{"compound": "NaCl-type lanthanum monosulfide", "system": "-1% biaxial strain in the (001) plane", "method": "PET-OMat-S (machine-learned potential)", "lowest q = 0 optical phonon frequency ν_opt (minus sign if imaginary) [cm⁻¹]": 247.2}
{"compound": "Ga3AlAs4", "space_group": "I-42m", "method": "PET-OMat-S (machine-learned potential)", "lowest q = 0 optical phonon frequency ν_opt (minus sign if imaginary) [cm⁻¹]": 76.80}
{"compound": "Zn3SeTe2", "space_group": "No. 44", "method": "MACE-MPA-0 (machine-learned potential)", "lowest q = 0 optical phonon frequency ν_opt (minus sign if imaginary) [cm⁻¹]": 55.02}
{"compound": "MgZn2HgSe4", "space_group": "No. 25", "method": "r²SCAN", "lowest q = 0 optical phonon frequency ν_opt (minus sign if imaginary) [cm⁻¹]": 28.20}
{"compound": "tetragonal germanium(IV) sulfide", "space_group": "No. 122", "method": "SevenNet-l3i5 (machine-learned potential)", "lowest q = 0 optical phonon frequency ν_opt (minus sign if imaginary) [cm⁻¹]": 76.57}
{"compound": "KZnLuH6", "space_group": "No. 156", "method": "GGA-PBEsol", "lowest q = 0 optical phonon frequency ν_opt (minus sign if imaginary) [cm⁻¹]": -634.3}
{"compound": "MgSiO3", "space_group": "C2/m", "system": "+2.25% uniaxial strain along [010]", "method": "r²SCAN+D3(BJ)-ATM", "lowest q = 0 optical phonon frequency ν_opt (minus sign if imaginary) [cm⁻¹]": 161.6}
{"compound": "bismuth (Bi)", "space_group": "No. 129", "system": "at 3 GPa", "method": "PET-OMat-S (machine-learned potential)", "lowest q = 0 optical phonon frequency ν_opt (minus sign if imaginary) [cm⁻¹]": 57.84}
{"compound": "TiHf2VO8", "space_group": "No. 47", "method": "PET-OMat-S (machine-learned potential)", "lowest q = 0 optical phonon frequency ν_opt (minus sign if imaginary) [cm⁻¹]": -192.3}
{"compound": "In2GaAlO4", "space_group": "No. 187", "method": "MACE-MPA-0 (machine-learned potential)", "lowest q = 0 optical phonon frequency ν_opt (minus sign if imaginary) [cm⁻¹]": 27.67}
{"compound": "TaSbO5", "space_group": "No. 51", "method": "PET-MAD-S 1.6 (machine-learned potential)", "lowest q = 0 optical phonon frequency ν_opt (minus sign if imaginary) [cm⁻¹]": -67.82}
{"compound": "WMoTe4", "space_group": "P-6m2", "method": "rVV10", "lowest q = 0 optical phonon frequency ν_opt (minus sign if imaginary) [cm⁻¹]": 21.97}
{"compound": "MgAlPO5", "space_group": "P21/c", "system": "+2.25% shear strain between [010] and [001]", "method": "GGA-PBEsol", "lowest q = 0 optical phonon frequency ν_opt (minus sign if imaginary) [cm⁻¹]": 81.35}
{"compound": "CdZnSSe", "space_group": "P3m1", "system": "-2.25% biaxial strain in the (0001) plane, other dimensions held", "method": "LDA", "lowest q = 0 optical phonon frequency ν_opt (minus sign if imaginary) [cm⁻¹]": 38.85}
{"compound": "RhNiAl2", "space_group": "No. 123", "method": "GGA-PBE", "lowest q = 0 optical phonon frequency ν_opt (minus sign if imaginary) [cm⁻¹]": 145.5}
{"compound": "InPS4", "space_group": "No. 82", "system": "+2% uniaxial strain along [100]", "method": "GGA-PBE", "lowest q = 0 optical phonon frequency ν_opt (minus sign if imaginary) [cm⁻¹]": 75.02, "mean electronic dielectric constant ε_∞": 5.300, "n_∞ (orientational average)": 2.302, "observed": "unstrained InPS4 (I-4): refractive index 2.4253 (at 508.6 nm, in the basal plane)"}
{"compound": "chloromagnesite (magnesium dichloride)", "system": "+1.2% biaxial strain in the (0001) plane", "method": "MACE-MPA-0+D3(BJ) (machine-learned potential)", "lowest q = 0 optical phonon frequency ν_opt (minus sign if imaginary) [cm⁻¹]": 152.9}
{"compound": "wurtzite cadmium selenide", "system": "-2.4% biaxial strain in the (0001) plane", "method": "r²SCAN", "lowest q = 0 optical phonon frequency ν_opt (minus sign if imaginary) [cm⁻¹]": 31.02}
{"compound": "BaAg2ZrTe4", "space_group": "No. 35", "system": "at 4 GPa", "method": "GGA-PBE", "lowest q = 0 optical phonon frequency ν_opt (minus sign if imaginary) [cm⁻¹]": 34.65}
{"compound": "ordered Ge0.5Sn0.5O2", "space_group": "No. 65", "system": "-1.5% uniaxial strain along [010]", "method": "rigid-ion Morse (force field)", "lowest q = 0 optical phonon frequency ν_opt (minus sign if imaginary) [cm⁻¹]": 174.8}
{"compound": "In2Ga2AlSb5", "space_group": "No. 160", "system": "+1.5% biaxial strain in the (0001) plane", "method": "r²SCAN", "lowest q = 0 optical phonon frequency ν_opt (minus sign if imaginary) [cm⁻¹]": 29.10}
{"compound": "cubic Laves phase LuAl2", "method": "GGA-PBE", "lowest q = 0 optical phonon frequency ν_opt (minus sign if imaginary) [cm⁻¹]": 109.4}
{"compound": "La2GaBO6", "space_group": "No. 225", "method": "MACE-MPA-0 (machine-learned potential)", "lowest q = 0 optical phonon frequency ν_opt (minus sign if imaginary) [cm⁻¹]": -390.8}
{"compound": "FeMn2Ni", "space_group": "No. 123", "method": "SevenNet-l3i5 (machine-learned potential)", "remark": "not the ground state; doubtful: it relaxed to a cell whose proportions differ from the given one's by over 8%", "lowest q = 0 optical phonon frequency ν_opt (minus sign if imaginary) [cm⁻¹]": -162.8}